| Compound | Symmetry | Case | Theory | Result |
|---|---|---|---|---|
| monoclinic yttrium niobate | - | (0 1 0) surface plane, t_film = 16.4 Å | HSE06@PBE | ionization potential (IP) 8.32 eV |
| CrCTe | #31 | - | GGA-PBE | D(E) averaged from about 0.2 eV below to about 0.2 eV above EF 0.344 states/eV per atom; electron spin polarization in an energy window around EF 65.22 %; maximum local spin moment 2.337 μB |